{"formula": "V₂BeSi₃", "sg": "C222₁", "xc": "DFT-r2SCAN", "shear modulus of elasticity [GPa]": 125, "Young's modulus [GPa]": 303}
{"formula": "inverse spinel magnesium gallate", "sg": "P4₁22", "xc": "DFT-r2SCAN", "volumetric mass density [g/cm3]": 5.35, "E_hull (compound itself excluded from the hull) [meV/atom]": -53, "cohesion energy [eV per atom]": 5.07, "experimental value": "MgGa2O4 (inverse spinel, Fd-3m): density = 5.33 g/cm³"}
{"formula": "TaMo8Fe", "sg": "P4/m", "case": "(100) surface", "xc": "DFT-r2SCAN", "vacuum work function [eV]": 4.14}
{"formula": "RbWSbO₆", "sg": "Ima2", "case": "temperature: 300", "xc": "Boltzmann equation in r2SCAN", "average lattice thermal conductivity at 300 K (r2SCAN) [W m-1 K-1]": 2.06, "300 K lattice thermal conductivity (LTC) in the lowest-κ direction from r2SCAN Boltzmann transport calculations [W m-1 K-1]": 1.86, "ratio of κL in the most conductive direction to that in the least conductive at 300 K (Boltzmann transport, r²SCAN)": 1.30, "r2SCAN average phonon linewidth-to-frequency ratio at 300 K [%]": 2.8, "off-diagonal share of the lattice thermal conductivity at 300 K from r2SCAN Boltzmann transport [%]": 19.00}
{"formula": "BiSc₂Te₂", "sg": "R-3m", "xc": "DFT-r2SCAN", "magnetic moment [μB/atom]": 0.00}
{"formula": "TlSrHfTaO₆", "sg": "P4/nmm", "xc": "DFT-r2SCAN", "optical dielectric constant calculated with r2SCAN": 5.07}
{"formula": "NbW₂GeSi₅", "sg": "I4mm", "case": "(0 0 1) face", "xc": "DFT-r2SCAN", "surface energy σ [J/m2]": 1.91}
{"formula": "calcium zirconate", "sg": "R-3", "case": "temperature: 300", "xc": "DFT-r2SCAN", "κL along c at 300 K (r2SCAN-BTE) [W m-1 K-1]": 8.50, "experimental value": "CaZrO3 (Pnma): thermal conductivity = 4.6 W/(m K) (commercial dielectric ceramic grade)"}
{"formula": "SrZnSn2O6", "sg": "R3", "xc": "DFT-HSE06", "calculated minimum direct band gap [eV]": 3.61, "calculated energy gap including spin-orbit interaction [eV]": 3.48, "volumetric mass density [g/cm3]": 6.27, "E_hull (compound itself excluded from the hull) [meV/atom]": 78}
{"formula": "Li2WSe4", "sg": "I-4", "xc": "r2SCAN+rVV10", "volumetric mass density [g/cm3]": 4.77, "E_hull (compound itself excluded from the hull) [meV/atom]": 151, "cohesion energy [eV per atom]": 3.93}
{"formula": "CaDy₃Ni₆P₆O₂", "sg": "Pmma", "xc": "DFT-r2SCAN", "V/N [Å³/atom]": 14.3}
{"formula": "Sr₇CaTa₆V₂O₂₄", "sg": "R32", "case": "wavelength: 555, thickness: 200", "xc": "DFT-r2SCAN", "redness (a*)": 26, "b* component in CIE L*a*b* color space": 10, "chroma": 28, "solar-weighted absorptance of a planar surface [%]": 70, "visible light transmission (VLT) at 200 nm film thickness [%]": 13, "energy width of the hyperbolic regime [eV]": 0.00}
{"formula": "In₂GaSiS₃", "sg": "P-3m1", "xc": "HSE06+D3", "V/N [Å³/atom]": 23.2}
{"formula": "PtVO4", "sg": "Pc", "xc": "r2SCAN+U", "largest atom-resolved magnetic moment [μ_B]": 0.83, "saturation magnetic polarisation Js [T]": 0.00, "E(lowest non-FM order) − E(FM) [meV per magnetic atom]": -6}
{"formula": "K3Ba2N", "sg": "P-3m1", "xc": "DFT-r2SCAN", "V/N [Å³/atom]": 50.2}
{"formula": "Au₄SiSe₄", "sg": "I-42m", "case": "temperature: 300", "xc": "Boltzmann equation in r2SCAN+rVV10", "isotropic average of the lattice thermal conductivity tensor at 300 K (Boltzmann transport, r2SCAN meta-GGA) [W m-1 K-1]": 1.26, "300 K lattice thermal conductivity (LTC) in the lowest-κ direction from r2SCAN Boltzmann transport calculations [W m-1 K-1]": 0.76, "ratio of κL in the most conductive direction to that in the least conductive at 300 K (Boltzmann transport, r²SCAN)": 1.97, "mean relative spectral width of the phonon modes at 300 K from Boltzmann transport theory at the r²SCAN level [%]": 2.82, "off-diagonal share of the lattice thermal conductivity at 300 K from r2SCAN Boltzmann transport [%]": 6.90}